ReMo3O12 (P1, #1); r2SCAN+U, at 300 K with vibrations; r2SCAN+U volume at 300 K including vibrational effects 13.70 Å³/atom